Q: What does optB88-vdW//rev-vdW-DF2 give for the HCHO adsorbate on the Ru(0001) slab with a pre-existing adlayer of 1.9 Cp rings/nm² (surface cell area 1.59 nm²) (remark: the same calculation in rev-vdW-DF2 missed its lab check on clean surfaces; the clean surface's cell may differ in width)?
A: The ΔΔE_ads vs. clean surface (positive = weaker binding) is 0.05 eV.

Q: What does r²SCAN+rVV10//rev-vdW-DF2 give for atomic N adsorbed on Mo(110) precovered with 1.7 C6H6 per nm² (1.75 nm² cell) (remark: the same calculation in rev-vdW-DF2 missed its lab check on clean surfaces; the clean surface's cell may differ in width)?
A: The ΔΔE_ads vs. clean surface (positive = weaker binding) is -0.10 eV.

Q: What does r²SCAN+rVV10//rev-vdW-DF2 give for SiH2Cl2 adsorbed on Si-terminated IrSi(011) (axes b < a < c) precovered with 8.9 Cl per nm² (1.57 nm² cell) (remark: the same calculation in rev-vdW-DF2 missed its lab check on clean surfaces; an adsorbed state may be short-lived)?
A: The ΔΔE_ads vs. clean surface (positive = weaker binding) is 0.14 eV.

Task: estimate the optB88-vdW//rev-vdW-DF2 result for adsorbed SiH2Cl on tetragonal MoSi2(112) (Si termination, 16.9 F/nm² preadsorbed) (surface cell area 1.24 nm²) (remark: the same calculation in rev-vdW-DF2 missed its lab check on clean surfaces; the surface itself rearranges; the layer rearranges into a higher form than its reference, and a lower one may exist; an adsorbed state may be short-lived; the layer has a lower arrangement that the search missed; may include a further rebuilding of the surface).
Answer: ΔΔE_ads vs. clean surface (positive = weaker binding) 1.48 eV

Q: What does RPBE//rev-vdW-DF2 give for SiCl4 adsorbed on Ru/Si-terminated CsCl-type RuSi(110) precovered with 16.5 Ru per nm² (surface cell area 0.97 nm²) (remark: the same calculation in rev-vdW-DF2 missed its lab check on clean surfaces; the program warned about an electronic state; it binds differently on the clean surface)?
A: The ΔΔE_ads vs. clean surface (positive = weaker binding) is 0.03 eV.

Q: What does r²SCAN+rVV10//rev-vdW-DF2 give for AlCl3 on NiAl(110) with mixed Al/Ni termination and an iPr-dad precoverage of 1.2 per nm² (1.64 nm² cell, iPr-dad: 1,4-diisopropyl-1,4-diazabutadiene) (remark: the same calculation in rev-vdW-DF2 missed its lab check on clean surfaces; the clean surface's cell may differ in width)?
A: The ΔΔE_ads vs. clean surface (positive = weaker binding) is -0.41 eV.

Q: What does r²SCAN+rVV10//rev-vdW-DF2 give for Rh(C2H4)2(acac) adsorbed on the (211) facet of rhodium precovered with 7.9 NH per square nanometre (1.78 nm² cell, acac: acetylacetonate) (remark: the same calculation in rev-vdW-DF2 missed its lab check on clean surfaces; the slab's lower magnetic state isn't used; it binds differently on the clean surface)?
A: The ΔΔE_ads vs. clean surface (positive = weaker binding) is 1.81 eV.

Task: estimate the RPBE//rev-vdW-DF2 result for OH adsorbed on the MeCp-precovered Ir(211) surface (1.6 MeCp/nm²) (surface cell area 1.82 nm²) (remark: the same calculation in rev-vdW-DF2 missed its lab check on clean surfaces; the clean surface's cell may differ in width).
Answer: ΔΔE_ads vs. clean surface (positive = weaker binding) 0.09 eV

Task: estimate the optB88-vdW//rev-vdW-DF2 result for SiH3SiH2 on Si-terminated Mo3Si(110) with 8.9 preadsorbed Si atoms per nm² (surface cell area 1.35 nm²) (remark: the same calculation in rev-vdW-DF2 missed its lab check on clean surfaces; an adsorbate has partly split).
Answer: ΔΔE_ads vs. clean surface (positive = weaker binding) 0.78 eV

Task: estimate the optB88-vdW//rev-vdW-DF2 result for Si2H6 adsorbed on Si-terminated NbSi2(10-12) precovered with 13.7 Si per nm² (1.53 nm² cell) (remark: the same calculation in rev-vdW-DF2 missed its lab check on clean surfaces; an adsorbed state may be short-lived; it may split as it lands; the layer has a lower arrangement that the search missed; it binds differently on the clean surface).
Answer: ΔΔE_ads vs. clean surface (positive = weaker binding) 0.28 eV

Task: estimate the r²SCAN+rVV10//rev-vdW-DF2 result for the H2 adsorbate on the CoSi(100) slab with mixed Co–Si termination and a pre-existing H adlayer of 17.9 atoms/nm² (surface cell area 1.17 nm²) (remark: the same calculation in rev-vdW-DF2 missed its lab check on clean surfaces; the slab's lower magnetic state isn't used; it binds differently on the clean surface).
Answer: ΔΔE_ads vs. clean surface (positive = weaker binding) 0.77 eV

Q: What does optB88-vdW//rev-vdW-DF2 give for the SiH3SiHSiH3 adsorbate on the Si termination of TaSi2(10-12) with an existing CH3 adlayer (7.9 CH3 nm⁻²) (surface cell area 1.53 nm²) (remark: the same calculation in rev-vdW-DF2 missed its lab check on clean surfaces; the surface itself rearranges; the layer rearranges into a higher form than its reference, and a lower one may exist; an adsorbed state may be short-lived; an adsorbate has partly split; the layer has a lower arrangement that the search missed)?
A: The ΔΔE_ads vs. clean surface (positive = weaker binding) is 1.35 eV.